Calculated properties

## HfTiO4 (P21212), Ta substituting for Hf, 1 in 4
DFT (LDA) results
calculated widest gap in the density of states around E<sub>F</sub>: 2.754 eV
calculated highest occupied to lowest unoccupied eigenvalue gap: 0.000 eV
experiment: HfTiO4 (orthorhombic, Pbcn): optical gap = 3.42 eV (film, as deposited, indirect allowed transition, XPS Hf:Ti 0.48:0.52, optical absorption)

## Si<sub>3</sub>Ge<sub>3</sub>N<sub>8</sub> (#6), neutral Si vacancy (site 1 of 3), 28-atom supercell
PBEsol+D3(BJ) results
calculated widest gap in the density of states around E<sub>F</sub>: 2.238 eV
calculated highest occupied to lowest unoccupied eigenvalue gap: 0.000 eV